r²SCAN-D4/SMD//B3LYP-D4 run on aqueous TaO(OH)2-OTaO(OH)2 + HF + H3O⁺ reaction (Ta–O cleavage, Ta2O5 cluster model), 3 further explicit waters, etchant at 1 mol/L, its parts already together, a path on which the metal first binds the new group (remark: this method missed its lab check; the metal has fewer neighbors than in many solids, so may react far more easily than its film; the metal may hold too few waters; ωB97M-V's barriers on metals are below measured ones; forms with a further bridge, which can be much lower, were left out) finished: Δ‡G at 25 °C (greatest increase from the reactants or any preceding local minimum) = 67.0 kJ/mol, log10 k (Eyring, per bond, k in s⁻¹, 25 °C, 1 M preassociated etchant) = 1.1
r²SCAN-D4/SMD//B3LYP-D4 run on aqueous-phase F⁻ attack that cleaves the Si–N bond of the SiN_x model cluster Si(NHSiH3)3-NH2, 3 further explicit waters, etchant at 1 mol/L, associative path (remark: this method missed its lab check; ωB97M-V's Si-N barriers are far below those from measured etch rates) finished: Δ‡G at 25 °C (greatest increase from the reactants or any preceding local minimum) = 51.7 kJ/mol, decadic logarithm of the Eyring–Polanyi rate per bond in s⁻¹ at 25 °C with etchant at 1 mol dm⁻³ = 3.7
LC-ωPBE-D3(BJ)/SMD//B3LYP-D4 run on Si(OSiH3)2(NH2)-OSiH3 + HF2⁻ reaction in water (Si–O cleavage, silicon oxynitride cluster model), 3 further explicit waters, etchant at 1 mol/L, an alternative to the lowest path found, associative path (remark: this method missed its lab check) finished: Δ‡G at 25 °C (greatest increase from the reactants or any preceding local minimum) = 73.4 kJ/mol
PBE0-D3(BJ)/SMD//B3LYP-D4 run on the aqueous cleavage of the Ti-N bond of Ti(NH2)3-NHTi(NH2)3 (a cluster model of a nitrogen-rich nitride of Ti) by H2O2 (keeping its O-O bond), 3 further explicit waters, etchant at 1 mol/L, an alternative to the lowest path found, a path on which the metal first binds the new group (remark: this method missed its lab check; the metal has fewer neighbors than in many solids, so may react far more easily than its film; the metal may hold too few waters; ωB97M-V's barriers on metals are below measured ones; forms with a further bridge, which can be much lower, were left out) finished: Δ‡G at 25 °C (greatest increase from the reactants or any preceding local minimum) = 46.3 kJ/mol
r²SCAN-D4/SMD//B3LYP-D4 run on the aqueous cleavage of the Si-Si bond of SiF2-Si on an edge of a ten-atom cage cut from silicon and capped with H, as on a (100) face (a cluster model of silicon) by F⁻, 3 further explicit waters, etchant at 1 mol/L, associative path (remark: this method missed its lab check) finished: Δ‡G at 25 °C (greatest increase from the reactants or any preceding local minimum) = 44.6 kJ/mol, decadic logarithm of the Eyring–Polanyi rate per bond in s⁻¹ at 25 °C with etchant at 1 mol dm⁻³ = 5.0
ωB97M-V/SMD//B3LYP-D4 run on aqueous cleavage of the Si-Si bond of SiH3-SiH3 (a cluster model of silicon) by water (helped by H3PO4), 3 further explicit waters, etchant at 1 mol/L, direct path with no adduct (remark: this method missed its lab check) finished: Δ‡G at 25 °C (greatest increase from the reactants or any preceding local minimum) = 143.2 kJ/mol, decadic logarithm of the Eyring–Polanyi rate per bond in s⁻¹ at 25 °C with etchant at 1 mol dm⁻³ = -12.3, log10 k_Eyring (second order, per bond, k in L mol⁻¹ s⁻¹, dilute limit, 25 °C) = -12.3
ωB97M-V/C-PCM//B3LYP-D4 run on aqueous reaction between HF and Si(OH)3-Cl that breaks the Si–Cl bond, 3 further explicit waters, etchant at 1 mol/L, an alternative to the lowest path found, associative path (remark: this method missed its lab check) finished: Δ‡G at 25 °C (greatest increase from the reactants or any preceding local minimum) = 52.7 kJ/mol
LC-ωPBE-D3(BJ)/SMD//B3LYP-D4 run on aqueous cleavage of the Si-Cl bond of Si(OSiH3)(OH)2-Cl (a cluster model of SiO2 with leftover Cl) by acid hydrolysis with H3O⁺, 3 further explicit waters, etchant at 1 mol/L, associative path (remark: this method missed its lab check; probably too high, as the hydronium must stay beside the bond) finished: Δ‡G at 25 °C (greatest increase from the reactants or any preceding local minimum) = 64.4 kJ/mol, decadic logarithm of the Eyring–Polanyi rate per bond in s⁻¹ at 25 °C with etchant at 1 mol dm⁻³ = 1.5
ωB97M-V/C-PCM//B3LYP-D4 run on aqueous cleavage of the Si-H bond of Si(OSiH3)3-H (a cluster model of silicon's native oxide) by acid hydrolysis with H3O⁺, 3 further explicit waters, etchant at 1 mol/L, associative path (remark: this method missed its lab check; probably too high, as the hydronium must stay beside the bond) finished: Δ‡G at 25 °C (greatest increase from the reactants or any preceding local minimum) = 151.8 kJ/mol, decadic logarithm of the Eyring–Polanyi rate per bond in s⁻¹ at 25 °C with etchant at 1 mol dm⁻³ = -13.8
r²SCAN-D4/SMD//B3LYP-D4 run on aqueous H2O2/H3O⁺ oxidation of the Ga-As bond in the GaAs model cluster Ga(OH)2(H2O)-AsH2, 3 further explicit waters, etchant at 1 mol/L, its parts already together, multistep oxidation (remark: this method missed its lab check; B3LYP-D4 and ωB97M-V disagree, so the saddle may be misplaced; the metal has fewer neighbors than in many solids, so may react far more easily than its film; the metal may hold too few waters; ωB97M-V's barriers on metals are below measured ones) finished: Δ‡G at 25 °C (greatest increase from the reactants or any preceding local minimum) = 62.7 kJ/mol, log10 k (Eyring, per bond, k in s⁻¹, 25 °C, 1 M preassociated etchant) = 1.8
ωB97M-V/SMD//B3LYP-D4 run on the aqueous cleavage of the Si-Sn bond of SiH3-SnH3 (a cluster model of SiGeSn) by HF, 3 further explicit waters, etchant at 1 mol/L, associative path (remark: this method missed its lab check; rough, as its top isn't a saddle) finished: Δ‡G at 25 °C (greatest increase from the reactants or any preceding local minimum) = 78.0 kJ/mol, decadic logarithm of the Eyring–Polanyi rate per bond in s⁻¹ at 25 °C with etchant at 1 mol dm⁻³ = -0.9, log10 k_Eyring (second order, per bond, k in L mol⁻¹ s⁻¹, dilute limit, 25 °C) = -0.9
LC-ωPBE-D3(BJ)/SMD//B3LYP-D4 run on wet-chemical oxidation of silicon by an aqueous HF/H2O2 mixture as modeled at the Si-Si bond of the Si(SiH3)(OH)2-SiH3 cluster, 3 further explicit waters, etchant at 1 mol/L, its parts already together, multistep oxidation (remark: this method missed its lab check) finished: Δ‡G at 25 °C (greatest increase from the reactants or any preceding local minimum) = 107.5 kJ/mol, log10 k (Eyring, per bond, k in s⁻¹, 25 °C, 1 M preassociated etchant) = -6.0